Compound; Space group; Case; Functional; Mean lattice thermal conductivity at 300 K by the Boltzmann equation in a learned potential [W/(m K)]; Lattice thermal conductivity in its best direction at 300 K by the Boltzmann equation in a learned potential [W/(m K)]; Lattice thermal conductivity in its worst direction at 300 K by the Boltzmann equation in a learned potential [W/(m K)]; Ratio of the best direction's lattice thermal conductivity to the worst's at 300 K by the Boltzmann equation in a learned potential; Mean lattice thermal conductivity with one isotope of each element at 300 K by the Boltzmann equation in a learned potential [W/(m K)]; Mean width of the phonons, as a share of their frequency, at 300 K by the Boltzmann equation in a learned potential [%]; observed
orthorhombic BaPdS2; Cmcm; temperature: 300; Boltzmann equation in PET-MAD, on a structure that the potential relaxed and DFT didn't; 2.30; 3.28; 1.66; 1.98; 2.33; 2.4; -
cubic strontium metagermanate; Pm-3m; temperature: 300; Boltzmann equation in PET-MAD (on a structure that the potential relaxed and DFT didn't); 11.40; 11.40; 11.4; 1.00; 11.50; 2.7; -
cubic K2CaOsO6; Fm-3m; temperature: 300; Boltzmann equation in PET-MAD, on a structure that the potential relaxed and DFT didn't; 5.18; 5.18; 5.18; 1.00; 5.32; 4.3; -
trigonal BeAuScS3; P3m1; temperature: 300; Boltzmann equation in PET-OMAD, on a structure that the potential relaxed and DFT didn't; 5.23; 6.80; 2.08; 3.28; 5.29; 3.3; -
scheelite-type BaWO4; I41/a; temperature: 300; Boltzmann equation in PET-MAD, on a structure that the potential relaxed and DFT didn't; 2.44; 2.68; 1.94; 1.38; 2.45; 2.7; thermal conductivity = 3 W/(m K) (single crystal, 298 K)
monoclinic CsKSn2; C2/c; temperature: 300; Boltzmann equation in PET-MAD, on a structure that the potential relaxed and DFT didn't; 0.23; 0.25; 0.21; 1.16; 0.23; 5.7; -
orthorhombic LuBiO4; Cmmm; temperature: 300; Boltzmann equation in PET-MAD, on a structure that the potential relaxed and DFT didn't; 19.05; 23.36; 13.05; 1.79; 19.06; 1.4; -
CuScO2; R-3m; temperature: 300, grain: 20; Boltzmann equation in PET-MAD, on a structure that the potential relaxed and DFT didn't; 22.79; 32.43; 17.97; 1.80; 23.23; 1.4; -
rhombohedral dilanthanum triselenide; R-3c; temperature: 300; Boltzmann equation in PET-MAD, on a structure that the potential relaxed and DFT didn't; 2.00; 2.09; 1.95; 1.07; 2.01; 2.1; -
wolframite indium orthotantalate; P2/c; temperature: 300, grain: 20; Boltzmann equation in PET-MAD, on a structure that the potential relaxed and DFT didn't; 12.32; 16.06; 9.13; 1.76; 12.33; 1.5; -
cubic Y3PS3; I4132; temperature: 300; Boltzmann equation in PET-MAD, on a structure that the potential relaxed and DFT didn't; 4.06; 4.06; 4.06; 1.00; 4.06; 1.0; -
orthorhombic hafnium(IV) oxide; Pbcn; temperature: 300; Boltzmann equation in PET-MAD (on a structure that the potential relaxed and DFT didn't); 12.30; 14.00; 9.10; 1.54; 12.40; 1.4; HfO2 (monoclinic, P21/c): thermal conductivity = 1.14 W/(m K)